Simulation summary

When a 2D form of InTe (two layers, parallel, Te over Te) is calculated with r2SCAN meta-GGA, the theoretical smallest direct gap is 1.666 eV. When a 2D form of SnS2 (two layers, turned 180°, S over a deeper S) is calculated with r2SCAN meta-GGA, the theoretical smallest direct gap is 1.995 eV. We ran DFT (PBE) on a sheet of GeBi2Te4 (two layers, parallel, Te over Bi) and found that its theoretical smallest direct gap is 0.801 eV. We ran LDA (VWN) on a sheet of MoS2 and found that its theoretical smallest direct gap is 1.784 eV. When a 2D form of MoSTe (two layers, parallel, S over Te) is calculated with PBE+D3(BJ) (remark: doubtful: the gap is so narrow that the bands may be crossed or inverted), the theoretical smallest direct gap is 0.362 eV. We ran HSE06@PBE on a sheet of PtO2 (two layers, parallel, O over a deeper O) and found that its theoretical smallest direct gap is 3.549 eV. We ran HSE06 hybrid DFT on a 2D form of WTe2 (two layers, parallel, Te over Te) (remark: doubtful: the step to a band edge, which was taken from another method's bands, may not hold here) and found that its theoretical smallest direct gap is 1.608 eV. We ran DFT-LDA on a 2D form of SbNbC2 (two layers, turned 180°, Sb over Sb) and found that its theoretical smallest direct gap is 1.269 eV. When a sheet of SnSSe (two layers, turned 180°, S over Se) is calculated with DFT-LDA, the theoretical smallest direct gap is 0.884 eV. We ran DFT (PBEsol) on a 2D form of Bi2SeTe2 (two layers, parallel, Te over Bi) and found that its theoretical smallest direct gap is 0.640 eV. We ran HSE06 hybrid DFT on a 2D form of CdI2 (two layers, turned 180°, I over a deeper I) and found that its theoretical smallest direct gap is 3.495 eV. When a 2D form of PtSe2 is calculated with PBE+rVV10L, the theoretical smallest direct gap is 1.537 eV. We ran PBE+SOC on a 2D form of GeSe (two layers, parallel, Ge over Ge) and found that its theoretical smallest direct gap is 1.754 eV. We ran HSE06 hybrid DFT on a sheet of BiSbSe3 (two layers, parallel, Se over Se) and found that its theoretical smallest direct gap is 1.048 eV. When a sheet of MoTe2 (two layers, turned 180°, Te over a hollow) is calculated with optB86b-vdW, the theoretical smallest direct gap is 1.073 eV. We ran HSE06@PBE on a 2D form of PbCl2 (two layers, parallel, Cl over Cl) and found that its theoretical smallest direct gap is 4.414 eV. We ran HSE06+D3(BJ) on a 2D form of Bi2S3 (two layers, turned 180°, S over S) and found that its theoretical smallest direct gap is 1.673 eV. We ran HSE06@PBE on a sheet of WSe2 (two layers, turned 180°, Se over a hollow) (remark: doubtful: the step to a band edge, which was taken from another method's bands, may not hold here) and found that its theoretical smallest direct gap is 2.253 eV. We ran HSE06@PBE on a 2D form of MoSe2 (two layers, parallel, Se over Mo) and found that its theoretical smallest direct gap is 2.088 eV. When a 2D form of Ga2TeSe is calculated with DFT-LDA, the theoretical smallest direct gap is 1.102 eV. We ran DFT-LDA on a 2D form of InGaS2 and found that its theoretical smallest direct gap is 1.834 eV. When a 2D form of InS is calculated with HSE06 hybrid DFT, the theoretical smallest direct gap is 2.855 eV. When a 2D form of SnBiSbTe4 (two layers, turned 180°, Te over a deeper Te) is calculated with HSE06@PBE, the theoretical smallest direct gap is 0.735 eV. When a sheet of MoSSe (two layers, parallel, Se over S) is calculated with HSE06 hybrid DFT, the theoretical smallest direct gap is 1.494 eV.